r²SCAN+rVV10 predicts that InGaSe₃ [P6₁] has an ab-plane effective electron mass of 0.17 mₑ and a m_e* along c of 0.19 mₑ.